Computed values

r²SCAN predicts that Sc₃PtZn₃Si₂(101̄0) (P6̄2m, hexagonal) (11.3 Å thick layer) has a work function of 3.3 eV.
r²SCAN predicts that AgCu₄Al₃(112̄0) (P3m1, trigonal) (6.8 Å thick layer) has a work function of 4.4 eV.
HISS+SOC predicts that HfZrRuRh(110) (F4̄3m, cubic) (6.9 Å thick layer) has a work function of 4.3 eV.
WC gives a (101)-oriented film of BaRu₂As₂ (thickness t ≈ 8 Å (ordered-cell indices)) a work function of 4.2 eV.
HSE gives a (100)-oriented film of ordered W₀.₇₅Mo₀.₂₅C (t_film ≈ 7 Å, surface ∥ parent {11-20}_hex, Cr replacing the outermost Mo) (remark: doubtful) a work function of 4.7 eV.
r²SCAN predicts that AgCu₈(101̄1) (R3̄, rhombohedral) (15.1 Å thick layer) has a work function of 4.3 eV.
optB88-vdW gives Nb₂VC₂(001) (C2/m, monoclinic) (22.1 Å thick layer) a work function of 3.4 eV.
BEEF-vdW predicts that the (100) surface of CaGa4 (I4/mmm) (13.0 Å film) has a work function of 4.0 eV.
optPBE-vdW gives MgCu₃Zn₂(101̄0) (P6₃/mmc, hexagonal) (7.2 Å thick layer) a work function of 4.6 eV.
rev-vdW-DF2 gives the (100) surface of YPdAs (Pnma) (13.9 Å film) a work function of 2.7 eV.
HSEsol predicts that the (11-20) surface of La2FeSnO6 (R-3) (8.7 Å film) (remark: not the ground state; doubtful: the cell's symmetry or starting geometry may have kept it from a lower structure) has a work function of 4.8 eV.
r²SCAN gives MnFeAs(101̄0) (P6̄2m, hexagonal) (5.4 Å thick layer) a work function of 4.3 eV.
r²SCAN gives a two-dimensional crystal of Zr₂TaS₆ (C2/m, monoclinic) (1L) (remark: doubtful) a work function of 5.3 eV.
LDA predicts that Ag₃Al(001) (C2/c, monoclinic) (7.0 Å thick layer) has a work function of 5.0 eV.
LDA gives a two-dimensional crystal of TeAsCl (P6₃mc, hexagonal) (thickness of 5 layers) (remark: doubtful) a work function of 7.2 eV.
HISS predicts that a (100)-oriented film of Fe₃Ir (~8 Å thick ({0001} of the parent hexagonal lattice), outermost Fe replaced by Co) (remark: doubtful) has a work function of 4.8 eV.